Simulation summary

formula; space group; case; theory; remark; result
surface reaction CH3CH2C(O)CHCCC(ads) + O(ads) → CH3CHC(O)CHCCC(ads) + OH(ads) on Ir(211); -; -; harmonic transition-state theory on optB88-vdW//rev-vdW-DF2; the same calculation in rev-vdW-DF2 missed its lab check on barriers; "log10 k_fwd (s⁻¹ per site, unit coverages) at 200 °C -3.4; log10 k_fwd (s⁻¹ per site, unit coverages) at 300 °C -0.6; log10 k_fwd (s⁻¹ per site, unit coverages) at 400 °C 1.3; log10 of the reverse rate coefficient in s⁻¹ per surface site at 300 °C, for unit coverages of the reacting species -0.8"
Zr6CoAs2; No. 189; geometry optimized at the r²SCAN level; r2SCAN with spin–orbit coupling; -; "Sharvin conductance per unit area through the (0001) plane 0.770 ×10¹⁵ S/m²; Sharvin conductance per unit area through the (10-10) plane 0.276 ×10¹⁵ S/m²; Sharvin conductance per unit area through the (11-20) plane 0.278 ×10¹⁵ S/m²; Sharvin conductance per unit area through the (10-11) plane 0.689 ×10¹⁵ S/m²"
clean (111) surface of bixbyite In2O3; -; reaction In(Me2amd)3* + 3 H* (on O) → In vacancy holding 3 H + In(Me2amd)3(g) (Me2amd = N,N'-dimethylacetamidinate) at a top In atom (originally bonded to 5 O), in-plane supercell area: 1.78 nm2; r2SCAN+rVV10; "not checked against measurements; a state may be metastable"; desorption energy of the volatile etch product 3.46 eV
hydrogen interstitial near the heterointerface of an amorphous Al2O3 film on amorphous SiO2; -; site in a-SiO2 at 0.3 Å from interface no. 2, bound to 1 O in the +1 state and to 1 Al in the -1 state; HSE06; "one site in one model; a metastable level; a lower state of another sort isn't counted; the H stays a proton, with its electrons on the stack's own atoms; its depth differs with its charge; this method missed its lab check"; "Fermi level above the amorphous SiO2 VBM at which charge states 0 and -1 have equal formation energy 2.97 eV; conduction band minimum of amorphous SiO2 minus the (0/-1) charge transition level 4.50 eV"
a shorted capacitor of wurtzite AlN (0001) between O-ended IrO2(101) electrodes; -; 8 cation planes thick, rutile IrO2 strained to fit the film, single domain, polarized from bottom to top, with one N moved from the film's outermost layer into the electrode at the top interface, one per 50 Å², neutral cell, planes counted from the interface that the polarization points away from; r2SCAN+rVV10; "not checked against measurements; an electrode reconstructed; the vacancy moved or changed its form; the defect is spread over several sites"; "plane-resolved DOS at E = E_F in cation plane no. 7 0.0032 per eV per cation; plane-resolved DOS at E = E_F in cation plane no. 8 0.014 per eV per cation"
gas-phase reaction Ti(NEtMe)4 → Ti(NHMe)(NEtMe)3 + C2H4; -; -; ωB97M-V//PBE0-D3(BJ); not checked against measurements; "molar enthalpy of reaction, Δ_rH_m, at 298 K 80.5 kJ/mol; Gibbs energy change on reaction at 298 K and 1 bar 31 kJ/mol; Gibbs energy change on reaction at 500 K and 1 bar -4 kJ/mol; Gibbs energy change on reaction at 700 K and 1 bar -40 kJ/mol"
Si(100)-(2×1) surface with every surface dimer terminated by one F per atom; -; "etch step F2(g) → F (on a further Si and a further Si) + F (on a further Si), with the surface's Si-Si parted (the first reaction of F2 near the Si-Si back bond of (*Si)SiF3; once the site has reacted with 2 F2; Ge in place of one of the site's Si neighbours), in-plane supercell area: 1.18 nm2"; rev-vdW-DF2//r2SCAN+rVV10; "r2SCAN+rVV10 missed its lab check on barriers; a ligand bridges two atoms, which the equation doesn't show; another bond may react more easily; the saddle may be that of another motion"; reverse activation barrier, E_a,rev 5.52 eV
cyclo[CH2CH2CH2CHCH]* on Si-terminated tetragonal MoSi2(112); -; -; optB88-vdW//rev-vdW-DF2; the same calculation in rev-vdW-DF2 missed its lab check; "adsorption energy (negative values indicate binding) -1.39 eV; formation energy ΔE_f with respect to gaseous CH4 and H2 3.41 eV"
hafnium(III) nitride (HfN); No. 225; tungsten-for-hafnium substitution; optB86b-vdW on r2SCAN geometries; not checked against measurements; W impurity formation energy, referenced to bulk W and bulk Hf 3.55 eV
amorphous MoO3 with 4.1 OH per nm² (a model of molybdenum's native oxide); -; "HfCl4 adsorbed on a full inhibitor layer of butanethiol (bound by BuSH + OH* → C4H9S* + H2O; 4.1 per nm²), 1.46 nm² cell, gas at 10 Pa"; transition-state theory on HSE06-D3(BJ)//r2SCAN+rVV10; "not checked against measurements; one patch of a glass that a learned potential made; with estimated vibrations"; log10 θ_mol,eq (fractional, non-reactive) at 250 °C -9.6
clean Si(001)-(2×1) with a subsurface Ge atom under the reaction site; -; reaction AsH3(g) → AsH2* + H* (dissociative adsorption) at the two atoms of one dimer (bare Si and bare Si), 2.36 nm² simulation cell; HSE06-D3(BJ)//r2SCAN+rVV10; r2SCAN+rVV10 missed its lab check on barriers; "transition-state energy relative to the adsorbed state 0.65 eV; energy of the transition state above the separated reactants -0.57 eV; barrier for the reverse reaction 2.05 eV"
theta-aluminum(III) oxide; -; oxygen–aluminum divacancy, charge +2, spin 3/2, on the Al site with 4 O at a mean 1.77 Å and the O site with 3 Al at a mean 1.83 Å, about Cs symmetry, nucleus: Al with 4 O at 1.76 to 1.79 Å, 5.98 Å from the atom with the most spin, mean of 2 alike; HSE06; "the ground state is unsure; the isotropic part lacks core polarization"; "principal ²⁷Al hyperfine coupling of smallest magnitude -4.01 MHz; intermediate-magnitude principal value of the ²⁷Al hyperfine tensor -4.92 MHz; largest-magnitude principal component of A(²⁷Al) -5.14 MHz"
loss of one H atom from adsorbed CH3NCH2 to the surface, forming CH3NCH* and H*, on Si-terminated NbSi2(10-12); -; -; RPBE//rev-vdW-DF2; -; "barrier height from the adsorbed reactant to the transition state 0.78 eV; apparent activation barrier, referenced to the gas-phase reactant -0.09 eV"
gaseous Ir(acac)(C4H6); -; name: (acetylacetonato)(butadiene)iridium; ωB97M-V//ωB97X-D3(BJ); -; E(cation//cation) − E(cation//neutral) -0.19 eV
Ti(HCl)(NH)Cl* dissociation into Ti(NH)Cl* and HCl* on the N/Ti-terminated TiN(100) surface; -; -; rev-vdW-DF2; "freeing the products takes more than this barrier; a reactant or product has no intact minimum"; "r(Ti···Cl) of the scissile bond in the transition structure 3.26 Å; abs(ν_imag) at the TS, rigid slab 40 cm^-1; Q_ads^TS (Bader, net) -0.31 e; zero-point energy correction to the forward activation energy 0.00 eV"
a-InGaZnO4; -; reaction In-O + H2O → In-OH + H-O of one molecule with one In-O bond, at one 2.12 Å bond picked for a low transition state, with the attacked In bonded to 6 O, and the leaving O to 1 Zn and 2 In at angles of 116° and 138° to the bond, in the product; r2SCAN+rVV10; "a learned potential made the glass; other bonds change too; the attacked bond doesn't fully break"; "Bader effective charge of the In being attacked 1.97 e; atoms-in-molecules (AIM) net charge of the leaving oxygen -1.30 e; Bader charge of the molecule-derived O -1.28 e; transferred-H Bader charge 0.63 e"